ZrGe₁₆Si₁₅S₄₈ [#1]; HSE06 hybrid DFT; calculated E_gap with SO coupling: 2.63 eV